| Crystal | Case | Theory | Remark | Stable charge across the gap of Si [e] |
|---|---|---|---|---|
| regular Si-Si bond with added H and Cl near the interface of SiO2 on Si(001) (model 2) | 1.9 Å into the Si from interface 1 | hybrid DFT (HSE06) | one site in one model; shallow levels aren't counted | 0.00 |